First-principles data

We ran r2SCAN on CaZn2SiH2 (P-3m1) and found that its density is 3.74 g/cm³, its energy above competing phases is 85 meV/atom, its cohesive energy is 2.67 eV/atom and its states at Fermi level is 0.09 per eV per atom.

When trigonal Nb₂BaO₆ (P-3, #147) is calculated with r2SCAN, the density is 4.94 g/cm³, the energy above competing phases is 11 meV/atom and the cohesive energy is 6.66 eV/atom. Measurements on Nb2BaO6 (phase not stated) find a density of 5.44 g/cm³.

We ran r2SCAN on Sr3SnSe2S2 (Fmm2) and found that its density is 4.35 g/cm³, its energy above competing phases is 33 meV/atom and its cohesive energy is 4.36 eV/atom.

We ran PBE on orthorhombic RuLa₂Ge (Amm2, #38) and found that its density is 7.36 g/cm³, its energy above competing phases is 66 meV/atom, its cohesive energy is 5.27 eV/atom and its states at Fermi level is 0.64 per eV per atom.

We ran rev-vdW-DF2 on Tl4NbMoS4 (Pm) and found that its density is 8.18 g/cm³ and its states at Fermi level is 0.35 per eV per atom.

When tetragonal Sn₂Mg₂ScLi (P-4m2, #115) is calculated with r2SCAN, the density is 3.67 g/cm³, the energy above competing phases is 74 meV/atom and the cohesive energy is 2.97 eV/atom.

When orthorhombic AlLiO₂ (Fmm2, #42) is calculated with r2SCAN, the density is 2.18 g/cm³ and the energy above competing phases is 156 meV/atom. As measured, AlLiO2 (γ, P41212) has a density of 2.61 g/cm³ (theoretical (X-ray) density, from crystallographic data).

When orthorhombic Cd₂PtLa (Cmcm, #63) is calculated with r2SCAN, the density is 9.94 g/cm³, the energy above competing phases is -27 meV/atom, the cohesive energy is 3.70 eV/atom and the states at Fermi level is 0.38 per eV per atom.

When HfSnO3 (R3m) is calculated with r2SCAN, the density is 7.97 g/cm³, the energy above competing phases is 144 meV/atom and the cohesive energy is 6.33 eV/atom.

We ran r2SCAN on TaAu4 (I4/mmm) and found that its density is 18.44 g/cm³, its energy above competing phases is -2 meV/atom, its cohesive energy is 4.35 eV/atom and its states at Fermi level is 0.41 per eV per atom.

We ran r2SCAN+D4 on rhombohedral Bi₂SeS₂ (R-3m, #166) and found that its density is 6.80 g/cm³ and its energy above competing phases is 42 meV/atom.

We ran r2SCAN+rVV10 on LuCoC (P42/mmc) and found that its density is 9.64 g/cm³, its energy above competing phases is -21 meV/atom and its states at Fermi level is 0.38 per eV per atom.

We ran r2SCAN+rVV10 on monoclinic GaKI₂Br₂ (Cc, #9) and found that its density is 3.74 g/cm³, its energy above competing phases is 10 meV/atom and its cohesive energy is 2.79 eV/atom.

When hexagonal Bi₂RuZr₃Hf₃ (P-62m, #189) is calculated with r2SCAN, the density is 11.03 g/cm³, the energy above competing phases is 24 meV/atom, the cohesive energy is 5.65 eV/atom and the states at Fermi level is 0.91 per eV per atom.

When B2 ScAl (Pm-3m) is calculated with r2SCAN, the density is 3.12 g/cm³, the energy above competing phases is 7 meV/atom and the states at Fermi level is 0.36 per eV per atom.

When monoclinic HfLu₂Rb₂O₆ (Cm, #8) is calculated with r2SCAN+rVV10, the density is 7.12 g/cm³, the energy above competing phases is 44 meV/atom and the cohesive energy is 6.38 eV/atom.

When rhombohedral WHfC₂ (R-3m, #166) is calculated with r2SCAN, the density is 14.25 g/cm³, the energy above competing phases is 129 meV/atom, the cohesive energy is 7.89 eV/atom and the states at Fermi level is 0.26 per eV per atom.

When hexagonal SnOsPa (P-62m, #189) is calculated with r2SCAN, the density is 14.13 g/cm³, the energy above competing phases is -107 meV/atom, the cohesive energy is 6.29 eV/atom and the states at Fermi level is 0.35 per eV per atom.

We ran r2SCAN on tetragonal In₃Li₂ (P4/mbm, #127) and found that its density is 5.60 g/cm³, its energy above competing phases is 136 meV/atom, its cohesive energy is 2.26 eV/atom and its states at Fermi level is 0.33 per eV per atom.

We ran r2SCAN on 2H beta-CuSCN and found that its density is 2.98 g/cm³, its energy above competing phases is 286 meV/atom and its cohesive energy is 4.68 eV/atom. When CuSCN (phase not stated) is measured, the density is 2.85 g/cm³ (described as amorphous powder).

We ran r2SCAN+rVV10 on Tl3VS4 (I-43m) and found that its density is 6.23 g/cm³, its energy above competing phases is -82 meV/atom and its cohesive energy is 3.76 eV/atom. Experiment gives Tl3VS4 (I-43m) a density of 6.22 g/cm³ (cubic, single crystal, 298 K).

We ran r2SCAN on hexagonal Al₃NiMg₃Si₂ (P-62m, #189) and found that its density is 3.02 g/cm³, its energy above competing phases is 51 meV/atom, its cohesive energy is 3.56 eV/atom and its states at Fermi level is 0.18 per eV per atom.

When orthorhombic FeCoO₄ (Cmmm, #65) is calculated with r2SCAN, the density is 5.71 g/cm³, the cohesive energy is 4.70 eV/atom and the states at Fermi level is 0.34 per eV per atom.

When orthorhombic AgSbSe₂ (Cmc2₁, #36) is calculated with r2SCAN+rVV10, the density is 6.18 g/cm³, the energy above competing phases is 45 meV/atom and the cohesive energy is 3.03 eV/atom. In the lab, AgSbSe2 (halite, Fm-3m) shows a density of 6.6 g/cm³.